Compound	Space group	System	expt.	Functional	Remark	Result
Pb2Sn4S3Se3	Pm	P substituting for Se (site 1 of 3), 1 in 6	-	PBEsol	-	theoretical E_gap (HOMO-LUMO) 0.000 eV
Cu2ZrP2	P-3m1	(0001) surface, 12.2 Å film	-	vdW-DF-C09	-	work function 4.7 eV
δ-WN	-	(11-20) surface, 4.3 Å film	WN (phase not stated): work function 5 eV (capacitor top electrode material)	LDA	-	work function 4.7 eV
Cd2ZnTe3	P3m1	(11-20) surface, 4.6 Å film	-	AM05	doubtful: it includes the strain energy of another functional's geometry	surface energy 0.2 J/m^2
cristobalite-like GeSe2	I-42d	(110) surface, 14.3 Å film	bulk GeSe2 (P21/c): band gap 2.5 eV (crystalline)	LDA	-	theoretical min. direct gap 1.341 eV
GeS2	P42/nmc	2D sheet, 3 layers	-	PBE+D3(BJ)	-	nearest-neighbor distance averaged over all atoms 2.250 Å; vertical height h between the lowest and highest atoms 13.69 Å; average interlayer spacing 5.421 Å
Fe3Co2Pd	Cmmm	(100) surface, 4.0 Å film	-	PBE	-	mean density of states in a window of roughly ±0.2 eV centred on EF 0.887 states/eV per atom; spin polarization near EF -71.86 %; max. atomic spin moment ms 3.058 Bohr magnetons
ordered Sn0.25Si1.25Ge0.5C	P3m1	point defect Ga(Si) (site 3 of 5), 20% Ga	-	PBE	doubtful	ΔV_atom/V_atom 1.949 %
Ti3Co3Ge2Si	P3	neutral point defect V(Ge) (next to 3 Co and 6 Ti), 27-atom cell, from the pure elements	-	PET-MAD-S 1.6 (machine-learned potential)	-	formation energy 2.9 eV
K3B2Ta3O12	P-62m	Si substituting for B, 1 in 4	-	LDA+U	doubtful	total magnetic moment per cell 0.014 Bohr magnetons; max. atomic spin moment ms 0.002 Bohr magnetons
ZrWO4	Pc	-	-	PBE	doubtful: the cell and its end members may not have kept one structure	enthalpy of mixing ΔH_mix from the P21/c end members ZrO2 and WO2 51.64 meV atom⁻¹
ordered In0.75Ga0.25Se	P3m1	point defect Hg(Ga), 1 in 4	-	PBE+D3(BJ)	doubtful: the moment doesn't fit the electron count, so bands are partly filled on this k-mesh	theoretical E_gap (HOMO-LUMO) 0.000 eV
Ga2AlP3	Imm2	(100) surface, 3.9 Å film	-	SCAN	doubtful: it includes the strain energy of another functional's geometry	surface energy 0.8 J/m^2
SnSb2S2Te2	-	sheet, under -0.5% of biaxial strain in its plane	-	r2SCAN	doubtful	ionisation energy 4.4 eV
ordered InP0.2As0.8	I-4m2	(100) surface, 8.6 Å film	-	PBEsol	-	surface energy 0.6 J/m^2
HfSi2N4	R3m	-	-	SevenNet-l3i5 (machine-learned potential)	-	V/N 10 A^3/atom
SnPtS2Se2	Pm	-	-	rev-vdW-DF2	-	theoretical band gap 0.2 eV
cubic BaCl2	Fm-3m	(110) surface, 12.9 Å film	-	PBEsol+D3(BJ)	-	theoretical min. direct gap 5.336 eV
triclinic RuP4	-	(001) surface, 4.6 Å film	-	PBE	doubtful: it includes the strain energy of another functional's geometry	surface energy 1.4 J/m^2
beta-MoSi2	P6222	(11-20) surface, 6.1 Å film	-	r2SCAN	-	nearest-neighbor distance averaged over all atoms 2.509 Å; geometric slab thickness excluding atomic radii 4.551 Å; shortest interatomic distance d_min 2.473 Å
Y2Sc3In3N8	Pmm2	-	-	r2SCAN	-	V/N 13 A^3/atom
Zn3STe2	Cm	(010) surface, 18.9 Å film	-	PBEsol	-	theoretical band gap 1.1 eV
TaMoS2Se2	P3m1	-	-	vdW-DF-cx	-	mean density of states in a window of roughly ±0.4 eV centred on EF 0.359 states/eV per atom
PdSe2	Pbca	Bi substituting for Se, 1 in 16	-	r2SCAN+rVV10	-	a 6.240 Å; length of lattice vector b 6.240 Å; lattice parameter c 6.240 Å; mean distance between the dopant and its 4 nearest neighbours 2.704 Å; ΔV_atom/V_atom 1.672 %
ordered NaTa0.5Nb0.5O3	R-3	(11-20) surface, 11.1 Å film	-	PBE0@PBE	-	electron affinity χ 2.6 eV
Ru	Fm-3m	Co substituting for Ru, 1 in 27	-	PBEsol	-	mean density of states in a window of roughly ±0.4 eV centred on EF 1.033 states/eV per atom
SiSSe	P3m1	2D sheet, 5 layers	-	r2SCAN+D3(BJ)	-	nearest-neighbor distance averaged over all atoms 2.368 Å; vertical height h between the lowest and highest atoms 26.77 Å; average interlayer spacing 6.009 Å
Si5Ge2Sn3	R3m	P substituting for Si (site 3 of 5), 20% P	-	SCAN	doubtful	mean density of states in a window of roughly ±0.4 eV centred on EF 0.145 states/eV per atom
ZnSiN2	P3m1	-	-	PET-MAD-S 1.6 (machine-learned potential)	without LO-TO splitting	maximum zone-center phonon frequency (no LO-TO splitting) 1020 cm⁻¹
lonsdaleite (C)	-	-	C (diamond, Fd-3m): smallest direct gap 7.3 eV (298 K)	non-SCC DFTB+LJ (tight binding)	-	theoretical min. direct gap 7.379 eV
TiV3O8	P2/m	-	-	r2SCAN+rVV10	-	mean density of states in a window of roughly ±0.4 eV centred on EF 0.398 states/eV per atom; spin polarization near EF 99.69 %; max. atomic spin moment ms 1.283 Bohr magnetons
TiTaO4	P21/c	-	-	SevenNet-l3i5 (machine-learned potential)	-	G_VRH 85.90 GPa; aggregate Young's modulus Y (VRH) 224.0 GPa; maximum phonon frequency at Γ (simulation cell) 705.1 cm⁻¹